| Crystal | Space group | System | Method | Magnetic moment per atom [μ_B/atom] |
|---|---|---|---|---|
| ZnMnBa2O2SeS | P3m1, No. 156 | (0001)-layered antiferromagnetic order | PBEsol | 0.00 |